DFT results

According to DFT (r2SCAN), S at the Σ3 (112)[1-10] symmetric tilt grain boundary (coherent twin) in bcc W (1.36 solute atoms per nm²) (remark: this method missed its lab check) has a ΔE_seg of the lowest-energy segregation site vs. the most stable bulk W site (negative = favourable) of -0.74 eV.